Simulation summary

Ga4PSb3 in Pmm2 (on the lattice of In4PSb3) was studied in r²SCAN, where its bulk modulus equals 18 GPa.

AlGaInSb3 in P3m1 was studied in MACE-MPA-0 (machine-learned potential), where its bulk modulus equals 46 GPa.

Within MACE-MPA-0 (machine-learned potential), Bi2Ru2Ba in I4/mmm is found to have a bulk modulus of 63 GPa.

Within PBE, CdPt3 in Pm-3m (on the lattice of MnPt3) is found to have a bulk modulus of 298 GPa.

Within MACE-MPA-0 (machine-learned potential), NiCoLa2Te6 in R-3 is found to have a bulk modulus of 63 GPa.

Within PET-OMAD-S (machine-learned potential), NbSnC2 in P-3m1 is found to have a bulk modulus of 136 GPa.

AlAg2Co in P3m1 was studied in EAM (force field), where its bulk modulus equals 114 GPa.

AlIn3As4 in Pmm2 was studied in PBEsol, where its bulk modulus equals 60 GPa.

Within PET-OMat-S (machine-learned potential), AuScP in P-62m is found to have a bulk modulus of 106 GPa.

Within MACE-MPA-0 (machine-learned potential), FeNi3Si4 in R3 is found to have a bulk modulus of 206 GPa.

Within PBEsol, HfSiO4 in Cmmm is found to have a bulk modulus of 257 GPa.

FeCsTe2 in C2/c was studied in PET-OMat-S (machine-learned potential), where its bulk modulus equals 10 GPa.

Ge3Sn in P-4m2 was studied in MACE-MPA-0 (machine-learned potential), where its bulk modulus equals 57 GPa.

TaNbSi4 in F222 was studied in PET-OMAD-S (machine-learned potential), where its bulk modulus equals 169 GPa.

AlInTi4O2 in P-6m2 was studied in MACE-MPA-0 (machine-learned potential), where its bulk modulus equals 156 GPa.

Within PBE+D3, ZnSiN2 in R-3m is found to have a bulk modulus of 241 GPa.